Computed values

crystal; case; functional; remark; result
the reaction Ni(acac)* → Ni* + acac* on Si-terminated NiSi2(111); acac: acetylacetonate; RPBE//rev-vdW-DF2; -; activation barrier from the adsorbed reactant 0.14 eV
breakdown of CH2NH2 already adsorbed on Co/Si-terminated CoSi2(110) into CH2* and NH2*; -; optB88-vdW//rev-vdW-DF2; the same calculation in rev-vdW-DF2 missed its lab check; activation barrier from the adsorbed reactant 1.00 eV
CHOH* → HCO* + H* on Si-terminated HfSi(210) (b < c < a); -; r²SCAN+rVV10//rev-vdW-DF2; the same calculation in rev-vdW-DF2 missed its lab check; activation barrier from the adsorbed reactant 0.82 eV
reaction Al(N(CH3)2)3* → Al(N(CH3)2)2* + N(CH3)2* on Al-terminated θ-CuAl2(001) precovered with 2.2 dmap per nm²; 1.83 nm² cell, dmap: 1-dimethylamino-2-propoxide; RPBE//rev-vdW-DF2; "the layer rearranges into a higher form than its reference, and a lower one may exist; the surface itself rearranges; the reactant is unbound in this method, so this means little"; activation barrier from the adsorbed reactant 1.20 eV
surface reaction SiBr3Cl_ads → SiBr3_ads + Cl_ads on tetragonal MoSi2(110) terminated by both Mo and Si atoms; -; RPBE//rev-vdW-DF2; the barrier may be too low, as DFT didn't follow the whole path; "activation barrier from the adsorbed reactant 0.36 eV; energy of the transition state relative to the gas-phase reactant -0.56 eV"
reaction Ir(C2H4)2(acac)* → Ir(C2H4)(acac)* + C2H4* on Ir(211) precovered with 5.5 H per nm²; 1.82 nm² cell, acac: acetylacetonate; r²SCAN+rVV10//rev-vdW-DF2; "the same calculation in rev-vdW-DF2 missed its lab check on clean surfaces' barriers; DFT didn't follow the whole path"; "activation barrier from the adsorbed reactant 0.15 eV; energy of the transition state relative to the gas-phase reactant -2.47 eV"
reaction Ti(N(CH3)2)3(Cp)* → Ti(cyclo[CCHCHCHCH])(N(CH3)2)3* + H* on Si-terminated C54-TiSi2(111) precovered with 8.8 Cl per nm²; supercell area of 1.82 nm²; rev-vdW-DF2; "this method missed its lab check on clean surfaces' barriers; the surface itself rearranges; the layer rearranges into a lower form than its reference; an adsorbed state may be short-lived; counts from the reactant's rearranged layer; the top may be too high, as its layer is in a higher form than the reactant's; may include a further rebuilding of the surface"; activation barrier from the adsorbed reactant 2.97 eV
SiF2N(CH3)2* dissociation to N(CH3)2* and SiF2* on the mixed Ni/Si termination of NiSi(010) (b < a < c setting); -; r²SCAN+rVV10//rev-vdW-DF2; the same calculation in rev-vdW-DF2 missed its lab check; activation barrier from the adsorbed reactant 0.62 eV
reaction Hf(MeCp)2(NH2)* → Hf(MeCp)2(NH)* + H* on Hf/N-terminated HfN(100); -; r²SCAN+rVV10//rev-vdW-DF2; the same calculation in rev-vdW-DF2 missed its lab check; activation barrier from the adsorbed reactant 1.36 eV
reaction SiH3N(CH3)2* → N(CH3)2* + SiH3* on Ni-terminated δ-Ni2Si(100) (axes b < a < c) precovered with 5.7 CO per nm²; supercell area of 1.05 nm²; rev-vdW-DF2; "this method missed its lab check on clean surfaces' barriers; the layer rearranges into a higher form than its reference, and a lower one may exist; an adsorbed state may be short-lived; it may split as it lands; only an estimate, as no saddle converged"; activation barrier from the adsorbed reactant 0.82 eV
reaction Pt(CH3)3(Cp)* → Pt(CH2)(CH3)2(Cp)* + H* on Si-terminated PtSi(011) (axes b < a < c) precovered with 3.8 CH3 per nm²; supercell area of 1.58 nm²; rev-vdW-DF2; this method missed its lab check on clean surfaces' barriers; "activation barrier from the adsorbed reactant 2.10 eV; energy of the transition state relative to the gas-phase reactant 0.53 eV"
adsorbed CH3CHCHC → adsorbed CH2CHCHC + adsorbed H on η2-CuAl(001) with Al/Cu termination, lattice axes labelled so that b < c < a; -; optB88-vdW//rev-vdW-DF2; the same calculation in rev-vdW-DF2 missed its lab check; activation barrier from the adsorbed reactant 1.00 eV
H loss from SiH4* to give SiH3* and H* on the Si-terminated (112) facet of tetragonal-phase WSi2 already carrying 16.9 F adatoms per nm²; supercell area of 1.24 nm²; rev-vdW-DF2; "this method missed its lab check on clean surfaces' barriers; the surface itself rearranges; the layer has a lower arrangement that the search missed; the layer rearranges into a higher form than its reference, and a lower one may exist; may include a further rebuilding of the surface"; activation barrier from the adsorbed reactant 1.76 eV
*RuF5 → *RuF4 + *F on Ru(0001) predosed with aluminum to 13.8 atoms nm⁻²; supercell area of 1.02 nm²; r²SCAN+rVV10//rev-vdW-DF2; "the same calculation in rev-vdW-DF2 missed its lab check on clean surfaces' barriers; an adsorbed state may be short-lived; it may split as it lands; further bonds break past the saddle"; activation barrier from the adsorbed reactant 0.10 eV
splitting of SiF3CH3* into CH3* and SiF3* on the silicon-terminated (021) face of ZrSi2 (c the shortest axis, b the longest); -; optB88-vdW//rev-vdW-DF2; the same calculation in rev-vdW-DF2 missed its lab check; "activation barrier from the adsorbed reactant 1.52 eV; energy of the transition state relative to the gas-phase reactant 1.15 eV"
surface reaction HCOOH_ads → COOH_ads + H_ads on Mo(110) with 10.7 × 10¹⁴ cm⁻² of preadsorbed CO; supercell area of 1.12 nm²; optB88-vdW//rev-vdW-DF2; "the same calculation in rev-vdW-DF2 missed its lab check on clean surfaces' barriers; the barrier may be too high, as the path starts above the reactants' lowest state"; "activation barrier from the adsorbed reactant 1.01 eV; reverse activation barrier from the separately adsorbed products 1.14 eV; energy of the transition state less that on the clean surface, both relative to the gas 1.57 eV"
elementary step TaI* → Ta* + I* on the Al-terminated Al3Ta(110) surface bearing 17.2 pre-adsorbed Al per nm²; supercell area of 1.4 nm²; RPBE//rev-vdW-DF2; "the surface itself rearranges; an adsorbed state may be short-lived; the barrier may be far too high, as the path may not begin at the reactant's lowest pose; only an estimate, as no saddle converged; the top lies below the separated reactants or products"; "activation barrier from the adsorbed reactant 0.59 eV; reverse activation barrier from the separately adsorbed products -0.32 eV"
reaction Ni(CH2CHCH2)(Cp)* → Ni(Cp)* + CH2CHCH2* on Al/Ni-terminated NiAl(110) precovered with 22.4 Ni per nm²; supercell area of 0.94 nm²; rev-vdW-DF2; "this method missed its lab check on clean surfaces' barriers; the surface itself rearranges; the program warned about an electronic state; an adsorbate's ring lies on the surface, and has nearly left its metal; an adsorbed state may be short-lived; the layer rearranges into a higher form than its reference, and a lower one may exist; only an estimate, as no saddle converged"; activation barrier from the adsorbed reactant 0.19 eV
AlBrI3* → AlI3* + Br* over the clean Al-terminated D023-ZrAl3(110) surface; -; r²SCAN+rVV10//rev-vdW-DF2; "the same calculation in rev-vdW-DF2 missed its lab check; only an estimate, as no saddle converged; further bonds break past the saddle"; activation barrier from the adsorbed reactant 0.64 eV
conversion of cyclo[C(CH3)N(CH3)SiHN(CH3)]* into SiHN(C(CH3)(NCH3))(CH3)* on cobalt(0001); -; optB88-vdW//rev-vdW-DF2; "the same calculation in rev-vdW-DF2 missed its lab check; DFT didn't follow the whole path"; activation barrier from the adsorbed reactant 0.27 eV
the reaction Co(acac)3* → Co(acac)2* + acac* on Co/Si-terminated CoSi(100) precovered with 5.1 Cl per nm²; 1.56 nm² cell, acac: acetylacetonate; rev-vdW-DF2; "this method missed its lab check on clean surfaces' barriers; only an estimate, as no saddle converged"; "activation barrier from the adsorbed reactant 1.38 eV; energy of the transition state relative to the gas-phase reactant 0.69 eV"
bond scission in adsorbed N2H4 to give 2 NH2* on Pt(111); -; RPBE//rev-vdW-DF2; only an estimate, as no saddle converged; "activation barrier from the adsorbed reactant 0.77 eV; energy of the transition state relative to the gas-phase reactant 0.01 eV"
reaction Ni(CH3NC(CH3)NCH2)(Me-amd)* → Ni(Me-amd)* + CH3NC(CH3)NCH2* on Al-terminated Ni2Al3(10-11); Me-amd: N,N'-dimethylacetamidinate; rev-vdW-DF2; this method missed its lab check; activation barrier from the adsorbed reactant 0.86 eV
reaction Rh(cod)(Cp)* → Rh(cyclo[CH2CH2CHCHCH2CHCHCH])(Cp)* + H* on Rh(211) precovered with 1.1 (Cp) per nm²; 1.78 nm² cell, cod: 1,5-cyclooctadiene; rev-vdW-DF2; "this method missed its lab check on clean surfaces' barriers; an adsorbate's ring lies on the surface, and has nearly left its metal"; activation barrier from the adsorbed reactant 0.69 eV